Relaxed structures from a DFT study of an adlayer of iPr-amd on Al-terminated NiAl(100)

They can include metastable forms and reference structures, such as a clean host or a free molecule. Learned potentials proposed many of the starting structures, and made any amorphous part.

A slab (Al72C24H51N6Ni54), relaxed in rev-vdW-DF2 with the first 72 atoms held:
207
Lattice="12.2214 0 0 0 12.2214 0 0 0 27.5" pbc="T T F"
Al 2.037 0 6
Al 6.111 0 6
Al 10.184 0 6
Al 0 2.037 6
Al 4.074 2.037 6
Al 8.148 2.037 6
Al 2.037 4.074 6
Al 6.111 4.074 6
Al 10.184 4.074 6
Al 0 6.111 6
Al 4.074 6.111 6
Al 8.148 6.111 6
Al 2.037 8.148 6
Al 6.111 8.148 6
Al 10.184 8.148 6
Al 0 10.184 6
Al 4.074 10.184 6
Al 8.148 10.184 6
Ni 0 0 7.44
Ni 4.074 0 7.44
Ni 8.148 0 7.44
Ni 2.037 2.037 7.44
Ni 6.111 2.037 7.44
Ni 10.184 2.037 7.44
Ni 0 4.074 7.44
Ni 4.074 4.074 7.44
Ni 8.148 4.074 7.44
Ni 2.037 6.111 7.44
Ni 6.111 6.111 7.44
Ni 10.184 6.111 7.44
Ni 0 8.148 7.44
Ni 4.074 8.148 7.44
Ni 8.148 8.148 7.44
Ni 2.037 10.184 7.44
Ni 6.111 10.184 7.44
Ni 10.184 10.184 7.44
Al 2.037 0 8.881
Al 6.111 0 8.881
Al 10.184 0 8.881
Al 0 2.037 8.881
Al 4.074 2.037 8.881
Al 8.148 2.037 8.881
Al 2.037 4.074 8.881
Al 6.111 4.074 8.881
Al 10.184 4.074 8.881
Al 0 6.111 8.881
Al 4.074 6.111 8.881
Al 8.148 6.111 8.881
Al 2.037 8.148 8.881
Al 6.111 8.148 8.881
Al 10.184 8.148 8.881
Al 0 10.184 8.881
Al 4.074 10.184 8.881
Al 8.148 10.184 8.881
Ni 0 0 10.321
Ni 4.074 0 10.321
Ni 8.148 0 10.321
Ni 2.037 2.037 10.321
Ni 6.111 2.037 10.321
Ni 10.184 2.037 10.321
Ni 0 4.074 10.321
Ni 4.074 4.074 10.321
Ni 8.148 4.074 10.321
Ni 2.037 6.111 10.321
Ni 6.111 6.111 10.321
Ni 10.184 6.111 10.321
Ni 0 8.148 10.321
Ni 4.074 8.148 10.321
Ni 8.148 8.148 10.321
Ni 2.037 10.184 10.321
Ni 6.111 10.184 10.321
Ni 10.184 10.184 10.321
Al 0.001 2.042 11.738
Al 6.127 4.082 11.745
Al 4.074 6.097 11.74
Al 10.183 8.15 11.745
Al 2.045 12.213 11.745
Al 6.093 0.012 11.766
Al 4.077 2.031 11.791
Al 8.168 2.031 11.794
Al 2.055 4.058 11.773
Al 10.177 4.089 11.792
Al 0.016 6.102 11.783
Al 8.144 6.126 11.775
Al 2.022 8.149 11.784
Al 6.116 8.15 11.784
Al 4.082 10.168 11.798
Al 8.126 10.188 11.752
Al 12.202 10.195 11.766
Al 10.182 12.22 11.775
Ni 0.05 0.066 13.229
Ni 1.978 1.96 13.24
Ni 6.066 6.075 13.249
Ni 4.072 8.037 13.23
Ni 10.097 10.139 13.234
Ni 1.997 10.246 13.248
Ni 10.284 2.041 13.267
Ni 6.148 2.167 13.28
Ni 0.026 3.997 13.263
Ni 4.164 4.12 13.253
Ni 8.093 4.114 13.291
Ni 2.124 6.062 13.285
Ni 10.185 6.193 13.255
Ni 8.187 8.216 13.259
Ni 12.148 8.187 13.27
Ni 6.167 10.191 13.335
Ni 8.132 12.13 13.286
Ni 3.965 12.181 13.334
Al 6.059 0.095 14.466
Al 0.047 6.065 14.538
Al 12.162 10.254 14.54
Al 10.201 12.177 14.538
Al 8.224 2.008 14.568
Al 4.059 2.077 14.551
Al 2.091 3.989 14.551
Al 10.171 4.146 14.584
Al 8.13 6.183 14.558
Al 6.121 8.109 14.582
Al 1.996 8.179 14.553
Al 4.057 10.063 14.586
Al 2.002 0.01 14.742
Al 0.005 2.018 14.739
Al 4.093 6.083 14.728
Al 10.174 8.177 14.705
Al 6.13 4.117 14.76
Al 8.153 10.154 14.791
H 10.241 2.267 16.547
H 11.963 7.402 16.515
H 2.328 6.781 16.626
N 10.244 8.508 16.644
H 5.795 11.317 16.568
H 3.873 11.985 16.634
N 1.923 0.347 16.673
N 12.162 1.572 16.671
H 7.966 3.769 16.725
N 6.019 4.41 16.698
N 4.074 5.709 16.666
N 8.376 9.933 16.769
H 7.216 0.17 16.889
C 0.88 0.886 17.33
C 4.965 4.964 17.33
H 8.114 6.081 17.331
C 11.413 7.912 17.336
H 5.768 8.987 17.333
C 9.406 9.276 17.348
C 6.565 11.607 17.307
C 3.154 0.017 17.434
H 4.275 1.874 17.378
C 10.909 1.953 17.373
H 0.986 5.212 17.393
C 2.904 6.242 17.407
H 1.167 8.814 17.387
C 7.238 4.097 17.494
H 11.387 4.035 17.569
H 2.76 10.137 17.644
H 10.455 12.055 17.571
H 2.334 4.139 17.74
H 10.591 5.964 17.69
H 12.096 9.976 17.653
H 3.723 8.184 17.845
C 7.364 10.401 17.754
H 9.085 0.897 17.88
C 1.945 5.15 17.93
C 0.193 8.948 17.884
C 10.166 0.784 18.044
C 3.743 1.259 18.126
H 6.57 2.101 18.055
C 7.842 5.357 18.12
C 11.078 3.21 18.225
C 6.443 9.246 18.165
H 6.035 12.029 18.171
C 11.026 6.778 18.285
C 3.088 10.968 18.284
C 3.307 7.334 18.404
H 7.016 8.341 18.415
C 7.158 2.924 18.482
H 2.982 1.907 18.579
H 4.097 10.727 18.646
H 7.891 10.754 18.649
H 8.175 2.55 18.66
H 10.119 3.485 18.688
H 8.753 5.104 18.678
C 0.74 0.639 18.82
C 4.764 4.649 18.802
H 7.159 5.869 18.813
H 11.919 6.392 18.796
C 9.629 9.456 18.846
H 4.458 0.978 18.916
H 4.743 3.561 18.927
H 11.826 3.122 19.026
H 1.736 5.245 19.009
H 10.292 7.062 19.05
H 2.426 7.689 18.958
H 0.355 8.865 18.971
H 5.83 9.521 19.039
H 0.309 11.859 18.98
H 10.335 0.711 19.13
H 4.061 7.016 19.135
H 9.67 10.524 19.099
H 3.836 5.043 19.204
H 10.559 9.014 19.184
H 2.425 11.018 19.155
H 1.703 0.658 19.331
H 0.093 1.365 19.308
H 5.583 5.035 19.42
H 8.817 9.004 19.433
H 6.741 3.189 19.461

A slab (Al72C24H51N6Ni54), relaxed in rev-vdW-DF2 with the first 72 atoms held:
207
Lattice="12.2214 0 0 0 12.2214 0 0 0 27.5" pbc="T T F"
Al 2.037 0 6
Al 6.111 0 6
Al 10.184 0 6
Al 0 2.037 6
Al 4.074 2.037 6
Al 8.148 2.037 6
Al 2.037 4.074 6
Al 6.111 4.074 6
Al 10.184 4.074 6
Al 0 6.111 6
Al 4.074 6.111 6
Al 8.148 6.111 6
Al 2.037 8.148 6
Al 6.111 8.148 6
Al 10.184 8.148 6
Al 0 10.184 6
Al 4.074 10.184 6
Al 8.148 10.184 6
Ni 0 0 7.44
Ni 4.074 0 7.44
Ni 8.148 0 7.44
Ni 2.037 2.037 7.44
Ni 6.111 2.037 7.44
Ni 10.184 2.037 7.44
Ni 0 4.074 7.44
Ni 4.074 4.074 7.44
Ni 8.148 4.074 7.44
Ni 2.037 6.111 7.44
Ni 6.111 6.111 7.44
Ni 10.184 6.111 7.44
Ni 0 8.148 7.44
Ni 4.074 8.148 7.44
Ni 8.148 8.148 7.44
Ni 2.037 10.184 7.44
Ni 6.111 10.184 7.44
Ni 10.184 10.184 7.44
Al 2.037 0 8.881
Al 6.111 0 8.881
Al 10.184 0 8.881
Al 0 2.037 8.881
Al 4.074 2.037 8.881
Al 8.148 2.037 8.881
Al 2.037 4.074 8.881
Al 6.111 4.074 8.881
Al 10.184 4.074 8.881
Al 0 6.111 8.881
Al 4.074 6.111 8.881
Al 8.148 6.111 8.881
Al 2.037 8.148 8.881
Al 6.111 8.148 8.881
Al 10.184 8.148 8.881
Al 0 10.184 8.881
Al 4.074 10.184 8.881
Al 8.148 10.184 8.881
Ni 0 0 10.321
Ni 4.074 0 10.321
Ni 8.148 0 10.321
Ni 2.037 2.037 10.321
Ni 6.111 2.037 10.321
Ni 10.184 2.037 10.321
Ni 0 4.074 10.321
Ni 4.074 4.074 10.321
Ni 8.148 4.074 10.321
Ni 2.037 6.111 10.321
Ni 6.111 6.111 10.321
Ni 10.184 6.111 10.321
Ni 0 8.148 10.321
Ni 4.074 8.148 10.321
Ni 8.148 8.148 10.321
Ni 2.037 10.184 10.321
Ni 6.111 10.184 10.321
Ni 10.184 10.184 10.321
Al 2.021 0.015 11.747
Al 0.005 6.102 11.739
Al 10.192 8.143 11.737
Al 4.078 10.186 11.745
Al 6.103 0.017 11.764
Al 4.079 2.043 11.778
Al 8.146 2.016 11.756
Al 12.203 2.049 11.796
Al 2.054 4.061 11.788
Al 6.121 4.089 11.751
Al 10.18 4.064 11.784
Al 4.072 6.135 11.789
Al 8.158 6.084 11.765
Al 6.123 8.144 11.79
Al 2.034 8.162 11.774
Al 0.01 10.181 11.777
Al 8.142 10.194 11.791
Al 10.186 12.199 11.788
Ni 1.962 6.121 13.241
Ni 10.258 6.15 13.239
Ni 8.242 8.096 13.226
Ni 12.172 8.081 13.243
Ni 2.1 10.261 13.244
Ni 3.992 12.185 13.225
Ni 0.065 0.01 13.29
Ni 8.093 0.054 13.346
Ni 2.034 1.972 13.297
Ni 10.077 1.999 13.282
Ni 6.171 2.123 13.26
Ni 8.103 3.97 13.27
Ni 4.176 4.108 13.254
Ni 0.009 4.152 13.282
Ni 6.143 6.068 13.306
Ni 4.064 8.245 13.282
Ni 10.221 10.068 13.278
Ni 6.04 10.227 13.271
Al 6.002 0.063 14.514
Al 4.12 2.049 14.54
Al 8.233 6.055 14.521
Al 1.986 8.179 14.548
Al 0.073 10.154 14.548
Al 8.118 10.15 14.547
Al 10.21 12.146 14.535
Al 12.153 2.084 14.579
Al 2.115 4.058 14.568
Al 10.146 4.066 14.552
Al 4.016 6.173 14.57
Al 6.179 8.151 14.56
Al 6.137 4.09 14.744
Al 12.211 6.104 14.73
Al 10.218 8.118 14.747
Al 4.05 10.212 14.733
Al 2.063 0.017 14.751
Al 8.098 2.01 14.821
H 1.946 1.981 16.635
H 0.269 4.178 16.614
H 5.595 5.992 16.569
H 4.387 8.303 16.562
H 10.049 10.081 16.582
N 6.551 4.184 16.676
N 11.86 6.131 16.663
N 10.654 8.131 16.685
N 3.671 10.215 16.676
H 7.361 11.444 16.742
N 2.472 12.218 16.677
N 7.732 2.157 16.785
H 9.803 0.115 16.979
H 7.244 7.298 17.229
H 4.174 2.084 17.34
H 10.351 3.825 17.313
C 11.321 7.166 17.334
C 3.014 11.176 17.337
H 6.029 0.201 17.434
C 2.179 1.245 17.431
C 7.252 3.28 17.365
C 0.001 4.9 17.412
C 6.13 5.432 17.362
C 4.08 8.976 17.388
C 10.334 9.396 17.402
H 8.28 5.904 17.516
H 2 8.365 17.535
H 0.24 9.833 17.517
H 0.052 0.976 17.599
H 2.096 5.333 17.58
H 8.203 9.178 17.629
H 6.176 9.425 17.557
C 7.07 12.091 17.587
C 7.999 1.066 17.765
C 7.306 6.345 17.777
C 9.468 0.689 17.863
H 10.099 1.584 17.931
H 4.189 4.723 17.975
H 3.16 7.142 18.045
H 11.419 11.163 18.019
C 3.426 1.828 18.114
C 10.999 4.266 18.093
C 2.944 8.216 18.084
C 11.54 10.075 18.071
C 1.28 5.009 18.244
C 5.345 9.159 18.226
C 0.899 1.193 18.269
C 9.083 9.293 18.278
C 5.068 5.193 18.438
H 7.098 11.471 18.497
H 3.17 2.757 18.643
H 1.545 4.016 18.631
H 0.718 2.175 18.725
H 10.376 4.973 18.656
H 5.601 8.218 18.733
H 9.642 0.067 18.754
H 3.92 1.16 18.834
H 7.729 1.442 18.754
C 7.572 3.525 18.838
H 11.302 3.459 18.777
C 11.541 7.272 18.832
C 2.8 11.052 18.834
H 4.755 6.155 18.867
H 7.307 6.583 18.854
H 8.955 10.213 18.865
H 0.309 7.715 19.018
H 9.089 8.444 18.974
H 5.272 9.943 18.992
H 1.833 10.558 19.012
H 0.896 0.449 19.074
H 8.58 3.164 19.074
H 7.539 4.583 19.085
H 1.235 5.695 19.098
H 2.793 8.489 19.138
H 11.679 9.809 19.128
H 5.398 4.556 19.267
H 11.532 6.297 19.318
H 10.796 7.894 19.323
H 3.572 10.46 19.323
H 2.759 12.019 19.329
H 6.861 3.017 19.507

A slab (Al72C32H68N8Ni54), relaxed in rev-vdW-DF2 with the first 72 atoms held:
234
Lattice="12.2214 0 0 0 12.2214 0 0 0 27.5" pbc="T T F"
Al 2.037 0 6
Al 6.111 0 6
Al 10.184 0 6
Al 0 2.037 6
Al 4.074 2.037 6
Al 8.148 2.037 6
Al 2.037 4.074 6
Al 6.111 4.074 6
Al 10.184 4.074 6
Al 0 6.111 6
Al 4.074 6.111 6
Al 8.148 6.111 6
Al 2.037 8.148 6
Al 6.111 8.148 6
Al 10.184 8.148 6
Al 0 10.184 6
Al 4.074 10.184 6
Al 8.148 10.184 6
Ni 0 0 7.44
Ni 4.074 0 7.44
Ni 8.148 0 7.44
Ni 2.037 2.037 7.44
Ni 6.111 2.037 7.44
Ni 10.184 2.037 7.44
Ni 0 4.074 7.44
Ni 4.074 4.074 7.44
Ni 8.148 4.074 7.44
Ni 2.037 6.111 7.44
Ni 6.111 6.111 7.44
Ni 10.184 6.111 7.44
Ni 0 8.148 7.44
Ni 4.074 8.148 7.44
Ni 8.148 8.148 7.44
Ni 2.037 10.184 7.44
Ni 6.111 10.184 7.44
Ni 10.184 10.184 7.44
Al 2.037 0 8.881
Al 6.111 0 8.881
Al 10.184 0 8.881
Al 0 2.037 8.881
Al 4.074 2.037 8.881
Al 8.148 2.037 8.881
Al 2.037 4.074 8.881
Al 6.111 4.074 8.881
Al 10.184 4.074 8.881
Al 0 6.111 8.881
Al 4.074 6.111 8.881
Al 8.148 6.111 8.881
Al 2.037 8.148 8.881
Al 6.111 8.148 8.881
Al 10.184 8.148 8.881
Al 0 10.184 8.881
Al 4.074 10.184 8.881
Al 8.148 10.184 8.881
Ni 0 0 10.321
Ni 4.074 0 10.321
Ni 8.148 0 10.321
Ni 2.037 2.037 10.321
Ni 6.111 2.037 10.321
Ni 10.184 2.037 10.321
Ni 0 4.074 10.321
Ni 4.074 4.074 10.321
Ni 8.148 4.074 10.321
Ni 2.037 6.111 10.321
Ni 6.111 6.111 10.321
Ni 10.184 6.111 10.321
Ni 0 8.148 10.321
Ni 4.074 8.148 10.321
Ni 8.148 8.148 10.321
Ni 2.037 10.184 10.321
Ni 6.111 10.184 10.321
Ni 10.184 10.184 10.321
Al 2.059 -0.001 11.749
Al 10.137 0 11.707
Al 0.013 2.076 11.739
Al 4.026 6.11 11.707
Al 8.169 6.11 11.749
Al 6.124 8.187 11.739
Al 6.109 0.004 11.82
Al 4.106 2.013 11.79
Al 8.133 2.01 11.805
Al 6.128 4.031 11.754
Al 2.009 4.09 11.798
Al 10.199 4.102 11.787
Al 12.219 6.114 11.82
Al 2.022 8.12 11.805
Al 10.217 8.124 11.79
Al 0.017 10.142 11.754
Al 4.089 10.213 11.787
Al 8.12 10.201 11.798
Ni 12.162 0.002 13.032
Ni 6.052 6.112 13.031
Ni 2.153 2.111 13.294
Ni 10.169 2.119 13.281
Ni 4.027 4.011 13.272
Ni 8.254 3.972 13.313
Ni 12.181 4.092 13.348
Ni 4.058 8.229 13.281
Ni 8.263 8.222 13.294
Ni 2.143 10.082 13.314
Ni 10.137 10.122 13.272
Ni 6.071 10.203 13.348
Ni 4.041 0.004 13.367
Ni 6.133 2.03 13.371
Ni 2.007 6.074 13.413
Ni 10.152 6.114 13.367
Ni 0.023 8.141 13.372
Ni 8.118 12.185 13.413
Al 1.916 0.02 14.441
Al 0.031 1.986 14.437
Al 4.131 6.07 14.375
Al 8.027 6.131 14.441
Al 6.141 8.096 14.437
Al 10.241 12.181 14.374
Al 6.174 4.134 14.473
Al 0.063 10.245 14.473
Al 6.073 0.005 14.646
Al 12.184 6.116 14.646
Al 8.245 1.961 14.793
Al 4.099 2.098 14.774
Al 1.956 4.034 14.797
Al 10.133 4.139 14.844
Al 2.134 8.072 14.794
Al 10.209 8.209 14.775
Al 8.066 10.145 14.798
Al 4.022 10.249 14.844
H 10.862 0.67 16.104
H 4.751 6.781 16.105
H 4.173 5.093 16.564
H 10.285 11.203 16.564
N 8.885 1.933 16.743
N 3.997 2.595 16.703
H 5.936 3.231 16.663
N 2.774 8.044 16.744
N 10.109 8.707 16.703
H 12.047 9.341 16.663
H 11.596 2.35 16.781
N 1.89 3.586 16.798
N 9.467 4.175 16.798
H 5.486 8.461 16.781
N 8.001 9.698 16.798
N 3.356 10.286 16.798
C 10.434 0.019 16.901
H 3.761 0.069 16.899
H 1.621 0.77 16.943
C 4.322 6.13 16.901
H 9.873 6.179 16.901
H 7.732 6.881 16.944
H 0.114 4.599 16.959
H 7.195 5.207 17.011
H 6.225 10.71 16.96
H 1.084 11.318 17.011
H 5.483 0.556 17.225
H 2.212 6.08 17.216
H 11.595 6.667 17.225
H 8.324 12.191 17.215
H 6.998 1.414 17.37
C 5.289 2.718 17.425
C 2.889 2.936 17.398
C 8.977 3.101 17.413
H 0.888 7.525 17.374
C 11.4 8.829 17.425
C 9 9.047 17.398
C 2.867 9.211 17.413
C 9.153 0.653 17.461
C 9.309 5.465 17.517
C 7.843 5.942 17.511
C 3.042 6.763 17.462
C 3.197 11.575 17.516
C 1.732 12.053 17.51
H 11.258 0.009 17.624
C 0.667 3.879 17.594
H 5.146 6.119 17.625
C 6.779 9.99 17.594
C 5.972 1.394 17.734
C 12.082 7.505 17.735
C 11.99 2.668 17.759
C 5.88 8.779 17.76
H 0.278 1.817 18.219
H 6.388 7.928 18.22
H 11.14 2.93 18.396
H 5.03 9.041 18.396
H 1.345 0.009 18.529
H 7.456 6.12 18.529
H 4.433 4.319 18.642
H 6.174 4.287 18.644
H 0.064 10.397 18.644
H 10.545 10.43 18.642
C 5.29 3.649 18.651
C 11.401 9.761 18.652
H 5.997 1.202 18.817
C 8.428 3.208 18.824
H 12.106 7.313 18.819
C 2.319 9.319 18.825
C 2.807 2.5 18.854
C 9.915 5.481 18.945
C 8.918 8.61 18.853
C 3.805 11.593 18.944
C 9.364 0.651 18.992
H 7.67 2.451 18.993
H 7.957 4.175 18.976
C 0.896 4.542 18.968
C 3.253 6.762 18.993
H 1.56 8.562 18.995
H 1.848 10.286 18.977
C 7.008 10.652 18.969
H 4.466 0.225 19.075
H 3.595 1.781 19.055
H 1.852 2.014 19.065
H 10.518 4.594 19.144
H 1.902 4.936 19.069
H 0.211 5.379 19.102
H 10.577 6.333 19.078
H 9.706 7.89 19.054
H 7.962 8.124 19.065
H 4.41 10.707 19.143
H 8.014 11.045 19.07
H 6.324 11.49 19.103
H 10.164 1.341 19.286
H 3.611 5.763 19.271
H 4.053 7.452 19.286
H 9.722 11.874 19.27
H 8.474 0.845 19.597
H 5.284 3.1 19.604
H 9.189 3.109 19.607
H 2.91 3.312 19.578
H 2.364 6.956 19.598
H 3.08 9.221 19.607
H 11.395 9.212 19.605
H 9.021 9.421 19.578
H 9.15 5.549 19.729
H 3.041 11.66 19.728
H 0.722 3.841 19.797
H 6.833 9.951 19.798

A slab (Al72C32H68N8Ni54), relaxed in rev-vdW-DF2 with the first 72 atoms held:
234
Lattice="12.2214 0 0 0 12.2214 0 0 0 27.5" pbc="T T F"
Al 2.037 0 6
Al 6.111 0 6
Al 10.184 0 6
Al 0 2.037 6
Al 4.074 2.037 6
Al 8.148 2.037 6
Al 2.037 4.074 6
Al 6.111 4.074 6
Al 10.184 4.074 6
Al 0 6.111 6
Al 4.074 6.111 6
Al 8.148 6.111 6
Al 2.037 8.148 6
Al 6.111 8.148 6
Al 10.184 8.148 6
Al 0 10.184 6
Al 4.074 10.184 6
Al 8.148 10.184 6
Ni 0 0 7.44
Ni 4.074 0 7.44
Ni 8.148 0 7.44
Ni 2.037 2.037 7.44
Ni 6.111 2.037 7.44
Ni 10.184 2.037 7.44
Ni 0 4.074 7.44
Ni 4.074 4.074 7.44
Ni 8.148 4.074 7.44
Ni 2.037 6.111 7.44
Ni 6.111 6.111 7.44
Ni 10.184 6.111 7.44
Ni 0 8.148 7.44
Ni 4.074 8.148 7.44
Ni 8.148 8.148 7.44
Ni 2.037 10.184 7.44
Ni 6.111 10.184 7.44
Ni 10.184 10.184 7.44
Al 2.037 0 8.881
Al 6.111 0 8.881
Al 10.184 0 8.881
Al 0 2.037 8.881
Al 4.074 2.037 8.881
Al 8.148 2.037 8.881
Al 2.037 4.074 8.881
Al 6.111 4.074 8.881
Al 10.184 4.074 8.881
Al 0 6.111 8.881
Al 4.074 6.111 8.881
Al 8.148 6.111 8.881
Al 2.037 8.148 8.881
Al 6.111 8.148 8.881
Al 10.184 8.148 8.881
Al 0 10.184 8.881
Al 4.074 10.184 8.881
Al 8.148 10.184 8.881
Ni 0 0 10.321
Ni 4.074 0 10.321
Ni 8.148 0 10.321
Ni 2.037 2.037 10.321
Ni 6.111 2.037 10.321
Ni 10.184 2.037 10.321
Ni 0 4.074 10.321
Ni 4.074 4.074 10.321
Ni 8.148 4.074 10.321
Ni 2.037 6.111 10.321
Ni 6.111 6.111 10.321
Ni 10.184 6.111 10.321
Ni 0 8.148 10.321
Ni 4.074 8.148 10.321
Ni 8.148 8.148 10.321
Ni 2.037 10.184 10.321
Ni 6.111 10.184 10.321
Ni 10.184 10.184 10.321
Al 6.102 0.002 11.735
Al 6.147 8.097 11.722
Al 10.197 8.143 11.742
Al 2.056 8.155 11.711
Al 4.02 10.225 11.72
Al 8.131 10.181 11.717
Al 10.229 0.047 11.799
Al 2.005 0.054 11.826
Al 4.06 2.042 11.809
Al 12.22 2.044 11.819
Al 8.174 2.081 11.789
Al 1.998 4.026 11.805
Al 6.114 4.057 11.798
Al 10.178 4.058 11.844
Al 4.097 6.109 11.755
Al 8.18 6.063 11.798
Al 12.194 6.069 11.771
Al 12.218 10.206 11.776
Ni 0.09 8.068 13.13
Ni 4.12 8.225 13.128
Ni 5.981 10.126 13.106
Ni 8.204 0.066 13.212
Ni 6.208 1.97 13.221
Ni 3.958 4.138 13.238
Ni 2.015 6.069 13.213
Ni 10.078 10.29 13.221
Ni 6.246 6.029 13.308
Ni 8.211 8.055 13.255
Ni 2.049 10.273 13.312
Ni 4.008 12.207 13.317
Ni 12.177 4.127 13.419
Ni 10.165 6.05 13.404
Ni 2.058 2.038 13.547
Ni 10.098 2.071 13.462
Ni 8.167 4.096 13.495
Ni 0.048 12.202 13.454
Al 2.106 8.137 14.414
Al 6.152 8.101 14.433
Al 10.269 8.208 14.419
Al 7.999 10.186 14.394
Al 6.124 12.131 14.445
Al 12.18 2.037 14.54
Al 4.106 6.198 14.496
Al 12.174 10.096 14.493
Al 4.171 2.081 14.574
Al 6.029 4.012 14.574
Al 4.085 10.154 14.618
Al 0.021 6.197 14.693
Al 8.088 1.98 14.802
Al 2.031 4.208 14.805
Al 10.114 12.18 14.766
Al 10.152 4.088 14.877
Al 8.23 6.147 14.895
Al 2.127 12.168 14.917
H 0.201 3.183 16.276
H 5.655 8.797 16.361
H 11.262 1.747 16.533
H 11.315 8.056 16.483
N 0.448 6.551 16.599
H 9.494 8.728 16.582
H 8.153 9.881 16.612
N 4.029 10.001 16.55
N 7.907 1.43 16.733
N 9.558 11.97 16.729
H 5.638 0.231 16.818
H 6.5 2.913 16.835
N 1.828 4.686 16.819
H 1.77 8.752 16.833
H 10.937 10.479 16.814
N 10.005 4.223 16.911
H 5.906 5.389 16.882
N 8.547 6.087 16.941
H 0.413 9.842 16.864
N 2.561 11.763 16.908
H 4.627 1.658 17.041
C 11.845 2.568 16.988
H 4.699 6.907 17.014
H 4.45 3.965 17.072
H 7.049 7.481 17.107
C 12.084 7.755 17.226
C 4.944 9.053 17.186
C 9.056 9.555 17.164
C 8.506 0.372 17.292
H 2.429 2.8 17.252
C 1.289 5.809 17.325
C 0.816 8.934 17.348
C 5.507 1.129 17.448
H 1.856 1.357 17.379
H 3.224 7.747 17.352
C 3.252 10.714 17.368
C 10.024 10.713 17.39
C 6.746 2.023 17.452
H 12.187 12.08 17.531
C 9.315 5.175 17.564
C 4.286 7.739 17.6
H 0.334 2.117 17.667
C 7.425 6.666 17.749
C 10.937 3.461 17.778
C 2.439 3.755 17.796
C 6.403 5.562 17.848
C 2 0.431 17.942
C 3.897 4.073 18.018
H 6.918 4.645 18.118
H 8.714 9.125 18.108
H 6.865 9.411 18.088
H 5.803 10.808 18.073
H 11.592 4.213 18.241
C 5.836 9.728 18.227
H 4.019 5.097 18.367
H 1.01 9.18 18.398
C 0.633 12.196 18.395
H 5.255 0.801 18.461
H 10.1 1.577 18.456
C 11.344 7.488 18.538
H 10.325 7.882 18.49
H 5.665 5.772 18.624
C 7.995 12.062 18.616
C 1.665 6.3 18.721
H 11.278 6.417 18.704
H 1.765 7.386 18.72
H 4.405 7.518 18.673
H 8.064 10.98 18.656
H 6.955 0.09 18.786
H 4.336 3.404 18.77
C 3.145 10.255 18.823
C 10.393 2.537 18.89
C 7.013 2.551 18.868
H 7.898 3.182 18.866
H 3.111 9.165 18.861
C 10.42 10.748 18.891
H 0.68 11.244 18.923
H 11.309 10.127 19.04
H 0.186 0.698 19.09
H 3.309 1.782 19.091
C 1.695 3.564 19.148
C 9.414 5.24 19.086
H 2.609 5.883 19.064
C 2.898 0.776 19.163
H 6.16 3.158 19.192
H 0.792 4.166 19.235
C 7.526 7.242 19.193
H 3.752 0.119 19.284
H 1.38 2.53 19.299
H 6.606 7.811 19.348
H 5.566 9.51 19.268
H 2.254 10.633 19.317
H 10.646 11.754 19.256
H 9.408 6.266 19.423
H 8.367 7.916 19.404
H 11.838 7.936 19.413
H 3.994 10.558 19.439
H 8.583 0.246 19.451
H 9.564 2.916 19.482
H 10.328 4.796 19.476
H 0.911 6.062 19.478
H 9.642 10.328 19.54
H 7.152 1.778 19.629
H 11.222 2.35 19.593
H 8.571 4.733 19.573
H 2.342 3.826 19.999
H 7.514 6.458 19.956
H 2.317 0.718 20.097
